According to DFT-r2SCAN, bulk ZnSe (F-43m) in which 1.56% of the zinc sites are occupied by sodium (impurity density 3.4×10²⁰ cm⁻³) (periodic array of neutral dopants, at the undoped r2SCAN lattice, no spin-orbit coupling) (remark: not checked against measurements) has a Fermi energy below the valence band edge for jellium doping of the pure host to the same hole density of 0.091 eV.

At the r2SCAN on r2SCAN+rVV10 geometries level, a surface In atom (bonded to 5 O, and to O of the adsorbate; 1.1 Å below the adsorbate-free surface's top heavy atom) beside intact adsorbed MoO2Cl2 on clean bixbyite In2O3(111) surface (coverage 0.56 per nm²) (remark: at best metastable, as a reacted form is lower) shows a ground-state Bader charge of In of 1.94 e and a Bader charge on In in the core-hole state, including the charge of the hole of 2.37 e.

At the HSE06-D3(BJ)//r2SCAN+rVV10 level, the reaction N-H* + N-AlMe(OiPr)* → (N)2Al(OiPr)* + CH4 (later ligand exchange; following N-H* + AlMe2(OiPr) → N-AlMe(OiPr)* + CH4; the grafted Al is bonded to one N and two NH2 of the surface) on (0001) face of β-Si3N4 bearing 6.0 NH2 and 6.0 NH per 100 Å² (1.50 nm² cell) (remark: other bonds change too) shows a calculated band gap of the thin slab at the transition state (surface states included) of 4.25 eV, a calculated electronic gap of the thin slab model with its surface states following the reaction and release of any volatile product of 4.22 eV, an energy of the slab's highest occupied state with respect to vacuum after reaction and desorption of any gaseous byproduct of -5.04 eV and a post-reaction slab LUMO (vs. vacuum, any volatile product removed) of -0.82 eV.

At the ωB97X-D3(BJ) level, the reactant complex of the gas-phase reaction HfCl4 + Si(OH)3(Si(OH)3) → Hf(Si(OH)3)Cl3 + SiCl(OH)3 (singlet; second reactant: a molecular model of an oxygen vacancy, which is an Si-Si bond; surface modeled: silica) shows a hafnium–chlorine distance for the bond that the reaction cleaves of 2.47 Å, a Mayer bond index of the Hf-Cl bond that the reaction cleaves of 0.73, an internuclear distance R(Si-Si) of the bond that undergoes scission of 2.32 Å, a MBO(Si–Si), bond broken by the reaction of 0.89, a d(Hf–Si) for the bond formed by the reaction of 3.51 Å and a Hf-Si MBO (bond formed on reaction) of 0.00.

According to DFT-r2SCAN, decohesion between adjacent (100) planes in V (vanadium) [Im-3m, #229] (cut between atomic planes 1.49 Å apart) (remark: r2SCAN probably overstates the clean faces' magnetism) has an unrelaxed separation energy at an opening displacement of 0.15 Å of 0.111 J/m2, an unrelaxed separation energy at an opening displacement of 0.3 Å of 0.398 J/m2, an unrelaxed separation energy at an opening displacement of 0.45 Å of 0.753 J/m2, an unrelaxed separation energy at an opening displacement of 0.6 Å of 1.144 J/m2, an unrelaxed separation energy at an opening displacement of 0.8 Å of 1.666 J/m2 and an unrelaxed separation energy at an opening displacement of 0.84 Å of 1.771 J/m2.

According to RPBE-D3//r2SCAN+rVV10, CO2/hexagonal La2O3(0001) (clean) (coverage 0.83 per nm², intact) (remark: a bond of the surface opens) has an E_ad (negative values indicate attraction to the surface) of -0.56 eV.

At the DFT-HSE06 level, a vanadium dopant on a gallium site in β-gallium oxide (on the Ga site with 4 O neighbours at a mean 1.84 Å, net spin 0 μB at charge +2 and 1 μB at charge +1, in a metastable form at charge +1) (remark: such values missed their lab check) shows a FWHM at 0 K of the luminescence from electron capture by a centre of charge +2 of 0.63 eV.

At the HISS level, defect complex of N_O and F near the interface of amorphous Al2O3 on amorphous InGaZnO4 (0.2 Å into the amorphous InGaZnO4 from interface 1) (remark: one site in one model; includes a wider rearrangement of the stack; an unsure charge correction; its depth differs with its charge; the same calculation in HSE06 missed its lab check) shows an E(+6/+4) − E_V, with E_V of amorphous InGaZnO4 of 1.39 eV.

According to r2SCAN+rVV10, the reaction Si-OH + H2S → Si-SH + H2O of one molecule with one Si-OH bond in amorphous SiO2 with one OH group per six Si atoms (Si36O75H6 model) (at one 1.61 Å bond picked for a low transition state, with the attacked Si bonded to 4 O, and the leaving O to 1 H and 1 Si at an angle of 125° to the bond, with the molecule beside it, before it reacts) (remark: the glass is a bond-switching model) has a net charge on the attacked Si by Bader partitioning of 3.27 e, a net Bader charge on the departing O of -1.48 e, a Bader charge on the S atom of the molecule of 0.07 e and a Bader effective charge of the H atom that undergoes transfer of -0.01 e.

At the ωB97M-V/SMD//B3LYP-D4 level, the first intermediate in the aqueous cleavage of the Si-As bond of SiF3-AsH2 (a cluster model of arsenic-doped silicon) by HF2⁻ (3 further explicit waters, etchant at 1 mol/L, associative path; at this point: adduct) shows a Wiberg bond index (WBI) for the Si-As bond to the departing group of 0.90, an intrinsic atomic orbital (IAO) charge on the Si center of 1.75 e and a net atomic charge of the leaving As from IAO population analysis of -0.14 e.

According to r2SCAN with a full core hole, an O atom (neighbours Ga at 1.92 Å (which has 4 O), Ga at 1.93 Å (4 O), Zn at 2.22 Å (4 O), Zn at 2.25 Å (4 O); 1.72 Å from the defect) at an O vacancy (charge +2; the missing O was bonded to 2 Ga and 1 Zn; nearest metals Ga at 2.0 Å, Zn at 2.1 Å, Zn at 2.7 Å, Ga at 3.2 Å and Ga at 3.2 Å) in amorphous In-Ga-Zn oxide (In:Ga:Zn = 2:3:1) (1 eV broadening, energy scale calibrated to ZnO's measured peak) (remark: such values missed their lab check; a learned potential made the glass; includes a lasting rearrangement of the glass) has a photon energy at which the O K-edge absorption cross section first reaches 0.25 Mb of 532.54 eV, an intensity-weighted mean energy of the O K-edge absorption (528–548 eV) of 538.17 eV, an O K-edge XAS peak position (1st of 2 peaks) of 533.9 eV and an energy of the 2nd of 2 peaks in the O K-edge XANES of 536.6 eV.

According to rev-vdW-DF2, the reaction Si3H8* + F* → SiH3SiH2SiH2* + HF* on Si-terminated tetragonal WSi2(112) precovered with 14.5 F per nm² (1.24 nm² cell) (remark: this method missed its lab check on clean surfaces' barriers; the layer has a lower arrangement that the search missed; the surface itself rearranges; the layer rearranges into a lower form than its reference; may include a further rebuilding of the surface) has a ΔE_a,app (covered − clean), with gas-phase reference states of 1.56 eV.

According to DFT-r2SCAN, an O atom (of a hydroxyl; neighbours Ga at 1.87 Å (which has 4 O), Ga at 1.88 Å (4 O); H at 1.089 Å; 1.09 Å from the defect) at interstitial H (charge -1; as a hydroxyl; nearest metals Ga at 2.4 Å, Ga at 2.4 Å, Ga at 2.5 Å, Ga at 2.7 Å and In at 2.9 Å) in amorphous In-Ga oxide (In:Ga = 1:2) (remark: not checked against measurements; a learned potential made the glass; metals trap two of the electrons, and in HSE06 such forms are almost never as stable as charge +1; includes a lasting rearrangement of the glass; without the cell's charged background, about 0.2 eV higher per unit of positive charge; with the core hole its sign may differ) has an initial-state O 1s core-level binding energy shift relative to the O average in the defect-free film of 1.01 eV and an initial-state O 1s core-level binding energy shift relative to the same atom in the defect-free structure of 0.97 eV.

According to ωB97X-D3(BJ), the transition state of the gas-phase silylation Cu(iPr-amd) + SiHCl3 → Cu(SiCl3) + HiPr-amd (singlet path; HiPr-amd: N,N'-diisopropylacetamidine, iPr-amd: N,N'-diisopropylacetamidinate) has a H···N separation in the nascent bond of 1.52 Å and a BO_Mayer(H–N) of the forming bond of 0.13.

According to DFT-HSE06, interstitial H next to interstitial O in 4H-SiC [P63mc] (net spin 1 μB at charge 0 and 0 μB at charge -1, in a metastable form at charge -1) (remark: one charge is never the lowest (negative U); one charge would lose its carrier to a band; such energies were too low in their lab check) has a vertical photoionization energy for electron emission from charge state -1 of 0.69 eV and an E_em for hole capture at q = -1 (vertical, if radiative) of 2.45 eV.

At the RPBE//r2SCAN+rVV10 level, the reaction 1/2 Cl2(g) → Cl(surface) on initially bare In0.5Ga0.5As(110), after adsorbing 4.1 Cl per nm² (1.46 nm² cell) (remark: r2SCAN+rVV10 missed its lab check on metals; a rebuilt layer, which a real surface needn't reach; the alloy is an ordered stand-in) shows an avg. reaction energy, zero to current coverage of -1.46 eV and a ΔE_r averaged over the coverage interval starting at 2.7 nm⁻² and ending at this coverage of -1.23 eV.

According to PBE0-D3(BJ) on r2SCAN+rVV10 geometries, the reaction Si-O + HF → Si-F + H-O of one molecule with one Si-O bond in a-Na2Si2O5 (at one 1.57 Å bond picked for a low transition state, with the attacked Si bonded to 4 O, and the leaving O to 1 Si and 3 Na at angles of 94°, 99° and 127° to the bond) (remark: not checked against measurements; a learned potential made the glass; other bonds change too; the search is unsure in glasses with a metal) has an E(pre-reaction complex) − E(empty glass) − E(free molecule) of -0.71 eV.

According to ωB97X-D3(BJ), gaseous Fe(iPr-amd)2⁺ (sextet, cation of: bis(N,N'-diisopropylacetamidinato)iron) has a ZPE of 13.390 eV.

At the optB88-vdW//rev-vdW-DF2 level, SiF2N(CH3)2* → N(CH3)2* + SiF2* on the Si-terminated HfSi(210) surface (b < c < a) (remark: the same calculation in rev-vdW-DF2 missed its lab check) shows an activation barrier relative to the adsorbed reactant of 0.69 eV.

At the B3LYP-D4/C-PCM level, the intermediate in the aqueous cleavage of the Si-O bond of Si(OH)3-OTi(OH)3 (a cluster model of a silicate of Ti) by HF (3 further explicit waters, etchant at 1 mol/L, associative path; at this point: adduct) shows a Si–O distance to the leaving group of 1.748 Å, an internuclear separation R(Si–F) of the new bond of 1.744 Å and an angle of the new bond relative to the bond to the leaving group of 179 degrees.

According to RPBE on r2SCAN geometries, the recoil ejection of AlF from the surface of reconstructed amorphous Al2O3 with OH, then OH replaced by F at 5.4 per nm² (kick along the outward normal to the group AlF as a whole, which has 2 Al-O and 2 Al-F bonds to the surface and whose Al lies 1.39 Å below the highest atom, 1.11 nm² cell at 0 K) (remark: not checked against measurements; a learned potential made the glass) has an unrelaxed binding energy of AlF (cost of removal as a neutral unit, all atoms fixed) of 10.47 eV.

At the DFT-r2SCAN level, an O atom (bonded to 1 In and 2 Ga; 1.54 Å from the defect) at interstitial H (charge -1; as a hydroxyl; nearest metals Ga at 2.3 Å, In at 2.6 Å, In at 2.7 Å, Ga at 2.7 Å and Ga at 2.7 Å) in amorphous In-Ga oxide (In:Ga = 1:1) (remark: not checked against measurements; a learned potential made the glass; metals trap two of the electrons, and in HSE06 such forms are almost never as stable as charge +1; includes a lasting rearrangement of the glass; without the cell's charged background, about 0.2 eV higher per unit of positive charge; with the core hole its sign may differ) shows an initial-state O 1s core-level binding energy shift relative to the O average in the defect-free film of -0.31 eV and an initial-state O 1s core-level binding energy shift relative to the same atom in the defect-free structure of 0.17 eV.

At the TASK on r2SCAN geometries level, bulk InSb (F-43m) in which 3.12% of the indium sites are occupied by cadmium (impurity density 4.5×10²⁰ cm⁻³) (periodic array of neutral dopants, at the undoped r2SCAN+rVV10 lattice, no spin-orbit coupling) (remark: not checked against measurements) shows a Fermi level position below the valence band maximum of 0.205 eV and a distance of the Fermi level below the bottom of the conduction band of 0.615 eV.

At the r2SCAN+rVV10 level, the etch step (*Si)2(*SiCl)SiCl + HCl(g) → (*Si)(*SiCl)SiCl2 + *SiH (HCl breaking the Si-Si back bond; doped with As; As in place of a subsurface Si, two bonds from the site) on dimerized Si(100)-(2×1) with one terminal Si-Cl bond per dimer atom (1.18 nm² cell) (remark: a state is metallic, and so sensitive to the k-mesh; other bonds change too) shows a zero-point contribution to the activation barrier measured from the adsorbed reactant of -0.02 eV and a zero-point vibrational energy (ZPVE) contribution to the transition state energy relative to isolated reactants of -0.01 eV.

At the r2SCAN+rVV10//rev-vdW-DF2 level, the reaction Cu(hfac)2* → Cu(CF3C(O)CC(CF3)O)(hfac)* + H* on Al-terminated θ-CuAl2(001) precovered with 1.6 CH3CH(CH2)CH3 per nm² (1.83 nm² cell, hfac: hexafluoroacetylacetonate) (remark: the same calculation in rev-vdW-DF2 missed its lab check on clean surfaces' barriers; the surface itself rearranges; an adsorbed state may be short-lived; it may split as it lands; the layer has a lower arrangement that the search missed; the layer rearranges into a lower form than its reference) shows an activation barrier relative to the adsorbed reactant of 2.69 eV.

According to transition-state theory on ωB97M-V//r2SCAN+rVV10, the reaction Si2Cl6 → SiCl3* + SiCl3* (dissociative adsorption; SiCl3 = trichlorosilyl) on bare MgO(100) (1.41 nm² cell) (remark: r2SCAN+rVV10 missed its lab check on barriers) has a log10 of the rate constant in s⁻¹ from the start of the path at 100 °C of 2.5, a log10 of the rate constant in s⁻¹ from the start of the path at 200 °C of 4.6, a log10 of the rate constant in s⁻¹ from the start of the path at 300 °C of 5.9 and a log10 of the rate constant in s⁻¹ from the start of the path at 400 °C of 6.8.

At the rev-vdW-DF2 level, Al-terminated Ni2Al3(10-11) with an adlayer of OH (1.21 nm² cell) (remark: the surface itself rearranges; at best metastable in rev-vdW-DF2) shows an electron work function at a surface coverage of 17.4 nm⁻² of 2.91 eV and a mean net charge per adsorbate from Bader analysis, coverage 17.4 per nm² of -0.89 e.

According to DFT-r2SCAN, a Si dangling bond (backed by three C) with added SH near the interface of Al2O3 on 4H-SiC(0001) (0.9 Å into the 4H-SiC from interface 1, the Si face, (0001), of 4H-SiC against Al2O3) (remark: one site in one model; the site was built around H, so may be tight; a lower structure may be missing; the passivant also bonds to other atoms; the passivant doesn't stay bonded at the defect; the defect moves or rebonds away from this site; its depth differs with its charge; not checked against measurements) has a SH-radical binding energy (bound if >0), q = +1 before and after binding of 0.43 eV and a binding energy (positive if bound) relative to a free SH radical (Fermi level at the VBM of 4H-SiC) of 0.55 eV.

At the LAK on r2SCAN geometries level, a Ga atom (bonded to 4 O at 1.82 to 1.85 Å) in amorphous Ga-Zn mixed oxide with a molar Ga-to-Zn ratio of 1:2 (defect-free, quenched sample 6) (remark: such values missed their lab check; a learned potential made the glass; the sign means little, as η is near 1) shows a C_Q(⁷¹Ga) of 10.7 MHz.

At the rev-vdW-DF2 on r2SCAN+rVV10 geometries level, the reaction Si-O + HBr → Si-Br + H-O of one molecule with one Si-O bond in organosilicate glass (SiCOH) with one methyl group to three Si (modelled as Si30C10O55H30) (at one 1.62 Å bond picked for a low transition state, with the attacked Si bonded to 4 O, and the leaving O to 2 Si at an angle of 122° to the bond) (remark: not checked against measurements; the glass is a bond-switching model) shows an E(pre-reaction complex) − E(empty glass) − E(free molecule) of -0.47 eV.

According to ωB97M-V/SMD//B3LYP-D4, the aqueous oxidation of the Si-As bond of SiH2(OH)-AsH2 (a cluster model of arsenic-doped silicon) by H2O2 with F⁻ (3 further explicit waters, etchant at 1 mol/L, its parts already together, multistep oxidation) (remark: this method missed its lab check; the change with temperature is unreliable) has a Δ‡G at 80 °C (greatest increase from the reactants or any preceding local minimum) of 79.6 kJ/mol and a log10 of the reaction rate per bond in 1/s from the Eyring equation at 80 °C with the preassociated etchant complex at 1 M of 1.1.

At the DD-r2SCAN level, B on Ge's site next to Bi on Ge's site in diamond-cubic Ge [Fd-3m] (in its lowest form at each charge) shows a P_min (q = 0), lowest principal value of the elastic dipole tensor P_ij (P > 0 for expansion) of -3.2 eV, an intermediate eigenvalue of the elastic dipole tensor in charge state 0 (positive for lattice expansion) of -3.2 eV and a maximum eigenvalue of the elastic dipole tensor P_ij for q = 0 (positive = expansive) of -1.1 eV.